hybrid DFT (HSE06) predicts that V(Bi) in wittichenite (BiCu3S3) has a transition level above valence band (-2/-3) of 0.81 eV and a transition level below conduction band (-2/-3) of 0.90 eV.

r2SCAN+rVV10 with HSE06 band edges predicts that H(i) in Br7STa3 (Cm, #8) has a transition level above valence band (+1/0) of 0.41 eV, a transition level below conduction band (+1/0) of 1.17 eV, a transition level above valence band (0/-1) of 1.26 eV and a transition level below conduction band (0/-1) of 0.32 eV.

r2SCAN+rVV10 with HSE06 band edges predicts that N on Se's site in monoclinic As2Se3 (P21/c) (site 4e at 0.13 0.62 0.6) (remark: further charges may be stable) has a transition level above valence band (+1/-1) of 0.42 eV and a transition level below conduction band (+1/-1) of 1.58 eV.

r2SCAN+rVV10 with HSE06 band edges gives In(Cu) in CuIn3P2Te2 (P-4m2, #115) (remark: further charges may be stable) a transition level above valence band (+2/+1) of 0.77 eV, a transition level below conduction band (+2/+1) of 0.03 eV, a transition level above valence band (+1/0) of 0.80 eV and a transition level below conduction band (+1/0) of 0.01 eV.

DFT (r2SCAN) predicts that Sc on Si's site next to interstitial F in 4H-SiC (P63mc) has a transition level above valence band (+1/0) of 0.17 eV and a transition level above valence band (0/-2) of 1.13 eV.

r2SCAN with HSE06 band edges gives V(O) in GeMg2O4 (Fd-3m, #227) (remark: further charges may be stable) a transition level above valence band (+2/+1) of 2.12 eV, a transition level below conduction band (+2/+1) of 3.10 eV, a transition level above valence band (+1/0) of 2.55 eV and a transition level below conduction band (+1/0) of 2.67 eV.

r2SCAN+rVV10 with HSE06 band edges gives I on Se's site in TeSe5 (C2) (site 4c at 0.11 0.61 0.34) a transition level above valence band (+1/0) of 0.85 eV, a transition level below conduction band (+1/0) of 0.53 eV, a transition level above valence band (0/-1) of 0.92 eV, a transition level below conduction band (0/-1) of 0.46 eV, a transition level above valence band (-1/-3) of 1.21 eV and a transition level below conduction band (-1/-3) of 0.17 eV.

hybrid DFT (HSE06) gives Co on Cd's site in Ag2CdSiSe3S (Cm) a transition level above valence band (0/-1) of 1.28 eV and a transition level below conduction band (0/-1) of 0.23 eV.

hybrid DFT (HSE06) gives O vacancy in X2-Y2SiO5 (C2/c) (site 8f at 0.09 0.5 0.14) (remark: further charges may be stable) a transition level above valence band (+2/0) of 3.71 eV, a transition level below conduction band (+2/0) of 2.79 eV, a transition level above valence band (0/-1) of 6.14 eV and a transition level below conduction band (0/-1) of 0.36 eV.

r2SCAN with HSE06 band edges predicts that Si(B) in BO2SeY (Cmc21, #36) has a transition level above valence band (+1/0) of 1.44 eV, a transition level below conduction band (+1/0) of 1.85 eV, a transition level above valence band (0/-1) of 1.64 eV and a transition level below conduction band (0/-1) of 1.65 eV.

r2SCAN with HSE06 band edges predicts that V(O) in GaO5SrTa (C2/c, #15) (at (0.2, 0.44, 0.91), Wyckoff 8f) (remark: further charges may be stable) has a transition level above valence band (+2/0) of 3.30 eV and a transition level below conduction band (+2/0) of 1.92 eV.

hybrid DFT (HSE06) predicts that N on O's site in Ca2TiSnSi2O10 (P-1) (site 2i at 0.1 0.68 0.87) has a transition level above valence band (0/-1) of 2.08 eV and a transition level below conduction band (0/-1) of 2.96 eV.

hybrid DFT (HSE06) gives F(O) in CaHNaO4Si (P21, #4) (position 2a, x/a = 0.18, y/b = 0.0, z/c = 0.8) a transition level above valence band (+1/-1) of 4.35 eV and a transition level below conduction band (+1/-1) of 1.94 eV.

r2SCAN with HSE06 band edges predicts that K(Ba) in BaMo4O16P2 (I-42m, #121) (remark: further charges may be stable) has a transition level above valence band (0/-1) of 1.48 eV and a transition level below conduction band (0/-1) of 1.74 eV.

DFT (r2SCAN) gives a nearest-neighbor Be(Ga)–Ge(Ga) pair in β-Ga2O3 (C2/m, #12) a transition level above valence band (+1/0) of 0.05 eV.

r2SCAN with HSE06 band edges gives Zr(Y) in F5KLiY (P21/c, #14) a transition level above valence band (+1/0) of 7.25 eV, a transition level below conduction band (+1/0) of 2.32 eV, a transition level above valence band (0/-1) of 9.37 eV and a transition level below conduction band (0/-1) of 0.20 eV.

r2SCAN with HSE06 band edges predicts that Al on Si's site in Mg2SnSiP4 (I-4) (remark: further charges may be stable) has a transition level above valence band (0/-1) of 0.38 eV and a transition level below conduction band (0/-1) of 1.96 eV.

hybrid DFT (HSE06) gives Mg(Al) in Al2BeN4Si (I-42m, #121) (remark: further charges may be stable) a transition level above valence band (0/-1) of 0.94 eV and a transition level below conduction band (0/-1) of 3.75 eV.

hybrid DFT (HSE06) predicts that a nearest-neighbor F(O)–V(Hf) pair in ordered Hf0.5Zr0.5O2 (Pc, #7) (chemically ordered alloy) (remark: F_O–v_Hf(+1) can rearrange into a lower defect; the host may rearrange around F_O–v_Hf(+1); the host may rearrange around F_O–v_Hf(0); F_O–v_Hf can rearrange into a lower defect) has a transition level above valence band (+1/0) of 1.14 eV and a transition level below conduction band (+1/0) of 4.45 eV.

r2SCAN with HSE06 band edges predicts that Cl(S) in perovskite HfS3Sr (Pnma, #62) (Wyckoff 4c, x = 0.48, y = 0.25, z = 0.59) has a transition level above valence band (+1/0) of 2.32 eV and a transition level below conduction band (+1/0) of 0.00 eV.

r2SCAN with HSE06 band edges predicts that N(Se) in BeCu2Se4Si (I-42m, #121) has a transition level above valence band (0/-1) of 0.08 eV and a transition level below conduction band (0/-1) of 1.62 eV.

r2SCAN with HSE06 band edges gives Hg(S) in ordered Mg0.75Hg0.25S (Pmn21, #31) (position 2a, x/a = 0, y/b = 0.84, z/c = 0.11) (remark: further charges may be stable) a transition level above valence band (+2/0) of 1.93 eV, a transition level below conduction band (+2/0) of 1.29 eV, a transition level above valence band (0/-2) of 3.07 eV and a transition level below conduction band (0/-2) of 0.15 eV.

r2SCAN with HSE06 band edges predicts that Cd on Ge's site in chalcopyrite CdGeP2 (I-42d) has a transition level above valence band (0/-1) of 0.06 eV, a transition level below conduction band (0/-1) of 1.61 eV, a transition level above valence band (-1/-2) of 0.46 eV and a transition level below conduction band (-1/-2) of 1.21 eV.

hybrid DFT (HSE06) gives N(P) in BaP4Te2 (Pnma, #62) (8d site (0.07, 0.01, 0.46)) (remark: further charges may be stable) a transition level above valence band (0/-2) of 1.51 eV and a transition level below conduction band (0/-2) of 0.20 eV.

hybrid DFT (HSE06) predicts that Hf on Al's site in Al7BN8 (Cm) (site 4b at 0.34 0.24 0.17) has a transition level above valence band (+1/0) of 3.75 eV, a transition level below conduction band (+1/0) of 1.30 eV, a transition level above valence band (0/-1) of 4.11 eV, a transition level below conduction band (0/-1) of 0.95 eV, a transition level above valence band (-1/-3) of 5.03 eV and a transition level below conduction band (-1/-3) of 0.03 eV.

r2SCAN+rVV10 with HSE06 band edges gives V(Ag) in ordered AgGaTe1.5Se0.5 (C2, #5) a transition level above valence band (0/-1) of 0.03 eV and a transition level below conduction band (0/-1) of 1.23 eV.

DFT (r2SCAN) gives a nearest-neighbor Mn(Ga)–Si(Ga) pair in wurtzite GaN a transition level above valence band (+2/+1) of 0.35 eV and a transition level above valence band (+1/0) of 1.02 eV.

hybrid DFT (HSE06) predicts that Co(Al) in Al3BC3 (P63cm, #185) (Wyckoff 6c, x = 0.35, y = 0, z = 0.89) has a transition level above valence band (+1/0) of 0.01 eV, a transition level below conduction band (+1/0) of 2.57 eV, a transition level above valence band (0/-1) of 0.46 eV, a transition level below conduction band (0/-1) of 2.11 eV, a transition level above valence band (-1/-2) of 2.30 eV and a transition level below conduction band (-1/-2) of 0.28 eV.

hybrid DFT (HSE06) predicts that Si on B's site next to a vacancy of B in cubic BAs (F-43m) has a transition level above valence band (+1/0) of 0.12 eV, a transition level below conduction band (+1/0) of 1.71 eV, a transition level above valence band (0/-1) of 0.83 eV, a transition level below conduction band (0/-1) of 1.00 eV, a transition level above valence band (-1/-2) of 1.15 eV and a transition level below conduction band (-1/-2) of 0.68 eV.

hybrid DFT (HSE06) predicts that Co on Mo's site in ErMoO4F (P21/c) (remark: 4f levels left out) has a transition level above valence band (+1/0) of 0.88 eV, a transition level below conduction band (+1/0) of 4.36 eV, a transition level above valence band (0/-1) of 1.83 eV, a transition level below conduction band (0/-1) of 3.41 eV, a transition level above valence band (-1/-2) of 2.43 eV and a transition level below conduction band (-1/-2) of 2.81 eV.

PBE0 gives a nearest-neighbor Sr(Hf)–Ta(Hf) pair in HfO2 (Pca21, #29) (remark: the host may rearrange around Sr_Hf–Ta_Hf(+2); the host may rearrange around Sr_Hf–Ta_Hf(+1)) a transition level above valence band (+2/+1) of 0.95 eV.

hybrid DFT (HSE06) predicts that a nearest-neighbor Mo(In)–H(i) pair in bixbyite In2O3 has a transition level above valence band (+4/+3) of 1.35 eV, a transition level below conduction band (+4/+3) of 1.25 eV, a transition level above valence band (+3/+2) of 2.00 eV and a transition level below conduction band (+3/+2) of 0.60 eV.